DFT results

formula, space group, system, functional, remark, result
C, Fd-3m, "Os on C's site, in its lowest form at each charge", HSE06 hybrid DFT, -, "lowest of the three principal elastic dipole components, charge +1, Fermi level pinned to the VBM (positive = lattice dilation) 37.9 eV; intermediate principal component of the defect elastic dipole in charge state +1, Fermi energy at the valence-band maximum, positive for a defect that expands the host 37.9 eV; maximum principal elastic dipole, charge +1, EF − E_VBM = 0 (positive for expansion) 44.6 eV"
HfO2, Pca21, "N on O's site next to a vacancy of O, in the lowest form on its migration path", DFT (PBEsol), a rival form or path lies close; not checked against measurements, "lowest of the three principal elastic dipole components, charge -1, Fermi level pinned to the VBM (positive = lattice dilation) -1.1 eV; intermediate principal component of the defect elastic dipole in charge state -1, Fermi energy at the valence-band maximum, positive for a defect that expands the host -0.8 eV; maximum principal elastic dipole, charge -1, EF − E_VBM = 0 (positive for expansion) 3.6 eV"
alpha-Al₂O₃, -, "C(Al)–F(O) pair, lowest-energy configuration for each charge state", DD-r2SCAN, the supercell may bias an open shell's anisotropy; not checked against measurements, "lowest of the three principal elastic dipole components, charge +1, Fermi level pinned to the VBM (positive = lattice dilation) -9.4 eV; intermediate principal component of the defect elastic dipole in charge state +1, Fermi energy at the valence-band maximum, positive for a defect that expands the host -8.0 eV; maximum principal elastic dipole, charge +1, EF − E_VBM = 0 (positive for expansion) 14.7 eV"
Cu, Fm-3m, "Si on Cu's site next to a vacancy of Cu, in the lowest form on its migration path", DFT (PBEsol), a rival form or path lies close; this method missed its lab check, "P_min, lowest principal value of the elastic dipole tensor Pij (P > 0 for expansion) -4.3 eV; intermediate eigenvalue of the elastic dipole tensor (positive for lattice expansion) -3.8 eV; largest eigenvalue of the defect force-dipole tensor (positive when the defect expands the lattice) -3.2 eV"
β-Si₃N₄, "P6₃/m, no. 176", "Si(N)–V(N) pair, lowest-energy configuration for each charge state", HSE06 hybrid DFT, not checked against measurements, "lowest of the three principal elastic dipole components, charge -2, Fermi level pinned to the VBM (positive = lattice dilation) -2.5 eV; intermediate principal component of the defect elastic dipole in charge state -2, Fermi energy at the valence-band maximum, positive for a defect that expands the host 19.4 eV; maximum principal elastic dipole, charge -2, EF − E_VBM = 0 (positive for expansion) 34.9 eV"
α-quartz SiO₂, -, "S(O) center, lowest-energy configuration for each charge state", HSE06 hybrid DFT, not checked against measurements, "lowest eigenvalue of the elastic dipole tensor in charge state 0 (positive for lattice expansion) 0.0 eV; second-largest principal component of the elastic dipole tensor for charge state 0 (positive if the defect expands the lattice) 2.9 eV; P1 in the 0 charge state (elastic dipole principal values ordered P1 ≥ P2 ≥ P3, positive for dilatation of the crystal) 9.1 eV"
4H-SiC, "P6₃mc, no. 186", "Ruᵢ center, lowest-energy structure on the migration pathway", r2SCAN meta-GGA, a rival form or path lies close; not checked against measurements, "lowest eigenvalue of the elastic dipole tensor in charge state 0 (positive for lattice expansion) 24.6 eV; second-largest principal component of the elastic dipole tensor for charge state 0 (positive if the defect expands the lattice) 25.5 eV; P1 in the 0 charge state (elastic dipole principal values ordered P1 ≥ P2 ≥ P3, positive for dilatation of the crystal) 32.2 eV"
2H-AlN, -, "O(N) center, lowest-energy configuration for each charge state", DD-r2SCAN, not checked against measurements, "lowest of the three principal elastic dipole components, charge +1, Fermi level pinned to the VBM (positive = lattice dilation) -4.6 eV; intermediate principal component of the defect elastic dipole in charge state +1, Fermi energy at the valence-band maximum, positive for a defect that expands the host -4.6 eV; maximum principal elastic dipole, charge +1, EF − E_VBM = 0 (positive for expansion) 4.3 eV"
HfZrO4, Pc, "interstitial H, an ordered alloy, in its lowest form at each charge", r2SCAN meta-GGA, not checked against measurements, "lowest of the three principal elastic dipole components, charge +1, Fermi level pinned to the VBM (positive = lattice dilation) -1.9 eV; intermediate principal component of the defect elastic dipole in charge state +1, Fermi energy at the valence-band maximum, positive for a defect that expands the host 3.1 eV; maximum principal elastic dipole, charge +1, EF − E_VBM = 0 (positive for expansion) 5.4 eV"
diamond cubic Si, -, "Co(Si) center, lowest-energy configuration for each charge state", HSE06 hybrid DFT, -, "lowest eigenvalue of the elastic dipole tensor in charge state 0 (positive for lattice expansion) -4.4 eV; second-largest principal component of the elastic dipole tensor for charge state 0 (positive if the defect expands the lattice) -4.4 eV; P1 in the 0 charge state (elastic dipole principal values ordered P1 ≥ P2 ≥ P3, positive for dilatation of the crystal) 4.0 eV"
InGaZnO₄, "P2/m, no. 10", "Crᵢ center, no cation disorder, lowest-energy geometry found on the diffusion pathway", DFT (PBEsol), depends on the cell's size; a rival form or path lies close; the supercell may bias an open shell's anisotropy; not checked against measurements, "lowest of the three principal elastic dipole components, charge +3, Fermi level pinned to the VBM (positive = lattice dilation) 6.9 eV; intermediate principal component of the defect elastic dipole in charge state +3, Fermi energy at the valence-band maximum, positive for a defect that expands the host 13.6 eV; maximum principal elastic dipole, charge +3, EF − E_VBM = 0 (positive for expansion) 51.3 eV"
ZrSiO₄, "I4₁/amd, no. 141", "Naᵢ center, lowest-energy structure on the migration pathway", DFT (PBEsol), not checked against measurements, "lowest of the three principal elastic dipole components, charge +1, Fermi level pinned to the VBM (positive = lattice dilation) 3.6 eV; intermediate principal component of the defect elastic dipole in charge state +1, Fermi energy at the valence-band maximum, positive for a defect that expands the host 10.0 eV; maximum principal elastic dipole, charge +1, EF − E_VBM = 0 (positive for expansion) 15.8 eV"
wurtzite ZnO, "P6₃mc, no. 186", "In(Zn)–V(Zn) pair, lowest-energy structure on the migration pathway", r2SCAN meta-GGA, a rival form or path lies close; not checked against measurements, "lowest of the three principal elastic dipole components, charge -1, Fermi level pinned to the VBM (positive = lattice dilation) -2.0 eV; intermediate principal component of the defect elastic dipole in charge state -1, Fermi energy at the valence-band maximum, positive for a defect that expands the host 5.5 eV; maximum principal elastic dipole, charge -1, EF − E_VBM = 0 (positive for expansion) 5.7 eV"
tetragonal rutile SnO₂, -, "V(O) center, lowest-energy configuration for each charge state", HSE06 hybrid DFT, not checked against measurements, "lowest of the three principal elastic dipole components, charge +2, Fermi level pinned to the VBM (positive = lattice dilation) -8.4 eV; intermediate principal component of the defect elastic dipole in charge state +2, Fermi energy at the valence-band maximum, positive for a defect that expands the host 6.5 eV; maximum principal elastic dipole, charge +2, EF − E_VBM = 0 (positive for expansion) 10.2 eV"
Si₂N₂O, "Cmc2₁, no. 36", "Hᵢ–Hᵢ pair, lowest-energy configuration for each charge state", HSE06 hybrid DFT, the pair may not be bound; not checked against measurements, "lowest of the three principal elastic dipole components, charge +2, Fermi level pinned to the VBM (positive = lattice dilation) -5.0 eV; intermediate principal component of the defect elastic dipole in charge state +2, Fermi energy at the valence-band maximum, positive for a defect that expands the host -4.9 eV; maximum principal elastic dipole, charge +2, EF − E_VBM = 0 (positive for expansion) -3.1 eV"
monoclinic Ga₂O₃, -, "C(O)–Ti(Ga) pair, lowest-energy configuration for each charge state", r2SCAN meta-GGA, not checked against measurements, "lowest of the three principal elastic dipole components, charge +1, Fermi level pinned to the VBM (positive = lattice dilation) -3.9 eV; intermediate principal component of the defect elastic dipole in charge state +1, Fermi energy at the valence-band maximum, positive for a defect that expands the host 9.1 eV; maximum principal elastic dipole, charge +1, EF − E_VBM = 0 (positive for expansion) 11.3 eV"